Calculated properties

When a Ge-on-Si antisite defect in GeSiS4 (I-4) is calculated with r2SCAN with HSE06 band edges (remark: further charges may be stable), the trap level Et − Ev (+/0) is 0.07 eV and the trap depth Ec − Et (+/0) is 3.50 eV.